DFT results

| crystal | system | theory | remark | result |
|---|---|---|---|---|
| amorphous ternary oxide containing gallium and zinc in a mole ratio of 1 to 1 | O atom (bonded to 2 Ga and 1 Zn; 3.16 Å from the defect) at interstitial H (charge -1; as a hydroxyl; nearest metals Ga at 2.5 Å, Ga at 2.6 Å, Zn at 2.6 Å, Zn at 2.9 Å and Zn at 3.4 Å) | r2SCAN meta-GGA | not checked against measurements; a learned potential made the glass; metals trap two of the electrons; includes a lasting rearrangement of the glass; without the cell's charged background, about 0.2 eV higher per unit of positive charge; with the core hole its sign may differ | initial-state ΔBE(O 1s) vs. the O mean in the defect-free film 0.15 eV; initial-state O 1s core-level binding energy shift relative to the same atom in the defect-free structure -0.02 eV |
| SiO2 on Si3N4 | N vacancy with added Cl (charge +2; 1.9 Å into the amorphous SiO2 from the interface; nearest its centre are Cl at 0.0 Å, Si at 2.1 Å and Si at 2.2 Å) in a stack | PBEsol on HSE06 geometries | atoms' shifts narrowly missed their lab check; one small model of the interface; atoms move off their sites | defect-induced Si 2p BE shift in the initial-state approximation (one atom, 2.1 Å from the defect center) 2.04 eV; defect-induced Si 2p BE shift in the initial-state approximation (one atom, 2.2 Å from the defect center) 2.00 eV; initial-state O 1s binding-energy shift caused by the defect (one atom 2.8 Å from the defect's centre, the 4th highest in value of 4 sorts there) 1.14 eV; defect-induced ΔEB(O 1s) (initial state, one atom 2.8 Å from the defect center, 3rd highest of 4 distinct values there) 1.39 eV; defect-induced ΔEB(O 1s) (initial state, one atom 2.8 Å from the defect center, 2nd highest of 4 distinct values there) 1.58 eV; initial-state O 1s core-electron binding energy shift (ΔCEBE) induced by the defect on one atom lying 2.8 Å from its centre, the highest in value of 4 classes at that radius 1.67 eV |
| a free-standing (111) film of 5 cation layers cut from cubic (fluorite, Fm-3m) CeO2 | with 3 × (O replaced by 2 F) on each face per 51 Å² cell | one-shot HSE06 on r²SCAN+rVV10 orbitals and geometries | not checked against measurements; the k-mesh can miss a band edge | IP (average of both sides) 8.26 eV |
| hydroxylated α-cristobalite SiO2(101) (single silanols, 4.9 OH/nm²) | band of the bend of OH bonded to Si (the higher in wavenumber of 2 such; 2 modes per cell) at the reacting site after the step O-SiMe3* + Sn(NMe2)4 → O-Sn(NMe2)3* + SiMe3(NMe2) (earlier: SiMe3(NMe2) binds at O-H and loses NMe2 as HNMe2), 1.6 nm² supercell | rev-vdW-DF2 | such values missed their lab check in r2SCAN+rVV10; the product may have lower forms | harmonic band position averaged over modes with intensities as weights 1023 cm^-1 |
| near-interface oxygen interstitial in SiO2/4H-SiC(11-20) | 0.8 Å from interface 1 in a-SiO2, bonded to 2 Si for q = +1 and to 2 Si for q = -2 | HSE06 hybrid DFT | one site in one model; its rebonding leaves an atom further out short of a bond; the defect moves or rebonds away from this site; a charge may be bound only by the small cell; its depth differs with its charge; this method missed its lab check | spacing of the (q/q−1) and (q+1/q) charge transition levels, U_eff = ε(q/q−1) − ε(q+1/q), at q = 0 0.51 eV |
| a free-standing (100) film of 6 cation layers cut from antipolar orthorhombic (Pbca) ZrO2 | indexed on a 10.1 × 5.3 × 5.1 Å cell, with 2 H2O taken up on each face per 27 Å² cell | one-shot HSE06 on r²SCAN+rVV10 orbitals and geometries | the same calculation in r2SCAN+rVV10 missed its lab check; the bare film is only metastable | ΔE_ads per H2O vs. the bare slab (exothermic if negative) -1.494 eV |
| aqueous-phase Si–N bond breaking by H3PO4 in silicon nitride modeled by the Si(NH2)3-NH2 cluster | 1 extra explicit H2O, 1 M etchant, associative mechanism | r²SCAN-D4/SMD//B3LYP-D4 | this method missed its lab check; ωB97M-V's Si-N barriers are far below those from measured etch rates | Gibbs energy of activation at 25 °C taken as the largest increase from the reactants or any preceding minimum 43.5 kJ/mol; base-10 logarithm of the per-bond Eyring rate in s⁻¹ at 25 °C and an etchant concentration of 1 mol L⁻¹ 5.2 |
| gaseous WCl5(NMe3)⁻ | triplet, anion of: pentachloro(trimethylamine)tungsten | ωB97X-D3(BJ) | - | minimum W–Cl distance between central atom and ligand 2.354 Å; largest W–Cl separation between centre and ligand 2.366 Å; distance between W and N 2.379 Å; Cl-W-Cl bond angle (min.) 88 °; largest angle subtended at W by two Cl atoms 177 °; smallest Cl–W–N valence angle 85 ° |
| Si0.5Ge0.5(100) with Si–OH and Ge–H on each Si–Ge dimer, placed on alternate sides of the dimer row | reaction O-H* + TiCl4 → O-TiCl3* + HCl (first ligand exchange), surface cell area 1.22 nm² | r²SCAN+rVV10 | this method missed its lab check on barriers; one random arrangement of the alloy | barrier height referenced to the adsorbed state 0.58 eV; ETS − E(separated reactants) -0.28 eV; Ea,rev (from adsorbed products) 0.36 eV; maximum uphill energy along the full pathway through desorption, from any state to any later one 0.58 eV |
| zinc-blende-type AlN alloyed with Sr and Hf at cation fractions of 12.5% and 12.5%, respectively | fully relaxed Al36Sr6Hf6N48 supercell, one special quasi-random structure | r²SCAN+rVV10 | - | unit-cell volume per cation site 23.93 Å³ |
| reactant complex of the gas-phase abstraction Cu(Me-amd) + CH3 → Cu(CH3NC(CH3)NCH2) + CH4 | doublet; Me-amd: N,N'-dimethylacetamidinate | ωB97X-D3(BJ) | - | S − S(separated reactants) at 298 K and 1 bar -133.0 J/(mol K); r(Cu–C) for the extra bond linking the two reactants 1.92 Å; Cu-C MBO (additional reactant–reactant bond) 1.02; total Hirshfeld charge of the reactant 1 fragment 0.28 e; excess of spin-up over spin-down electrons on the first reactant's atoms 0.84 |
| amorphous ternary oxide containing indium and zinc in a mole ratio of 2 to 1 | Zn atom (bonded to 5 O at 2.03 to 2.25 Å) (the higher in coupling of 2 such), defect-free, melt-quenched sample 5 | r²SCAN with semicore states | such values missed their lab check; a learned potential made the glass | ⁶⁷Zn quadrupolar coupling constant C_Q 20.9 MHz |
| pristine IrO2(110) surface | etch step *Ir + *OH + HF(g) → *Ir-F + H2O(g) (HF turning OH into H2O; once the site has reacted with 1 HF), surface unit cell of 1.20 nm² | RPBE//r²SCAN+rVV10 | not checked against measurements | adsorption energy of the reactant in the initial state, negative when bound -0.52 eV; most favorable ΔEr among the sites examined, with reactants and products both at infinite separation 0.34 eV |
| a-InGaZnO4 at a low density of 4.75 g/cm³ | O vacancy (charge +2) | r2SCAN meta-GGA | not checked against measurements; a learned potential made the glass; without the cell's charged background, about 0.2 eV higher per unit of positive charge; with the core hole its sign may differ; some sites aren't minima in HSE06; some sites include a lasting rearrangement of the glass | initial-state O 1s binding energy shift (averaged over O atoms within 4 Å of the defect, relative to the same atoms in the defect-free structure, mean of 36 sites) 0.26 eV; initial-state O 1s binding energy shift (averaged over O atoms within 4 Å of the defect, relative to the same atoms in the defect-free structure, minimum of 36 sites) -0.10 eV; maximum over 36 defect sites of the mean initial-state O 1s core-level binding-energy shift of O atoms within 4 Å of the defect, relative to the same atoms without the defect 0.68 eV |
| GaN | arsenic–beryllium complex (As_N–Be_Ga), charge 0, spin 1/2, about Cs symmetry, nucleus: Ga with 4 N at 1.97 to 1.98 Å, 3.14 Å from the atom with the most spin | DD-PBE0 on HSE06 geometries | the isotropic part lacks core polarization | A_iso(⁶⁹Ga) -13.9 MHz; anisotropic part (A∥ − a_iso)/2 of the ⁶⁹Ga hyperfine interaction 1.02 MHz |
| reactant complex of the gas-phase abstraction Rh(C2H4)2(acac) + O → Rh(CH3C(O)CHC(CH2)O)(C2H4)2 + OH | triplet; acac: acetylacetonate | ωB97X-D3(BJ) | - | S − S(separated reactants) at 298 K and 1 bar -113.3 J/(mol K); r(Rh–O) for the extra bond linking the two reactants 2.05 Å; Rh-O MBO (additional reactant–reactant bond) 0.84; total Hirshfeld charge of the reactant 1 fragment 0.32 e; excess of spin-up over spin-down electrons on the first reactant's atoms 0.77 |